First-principles data

compound	symmetry	functional	remark	hole eff. mass (directional harmonic avg.) [m_0]
Ba2ZrTiO6	P4/mmm	r²SCAN+rVV10	doubtful	1.286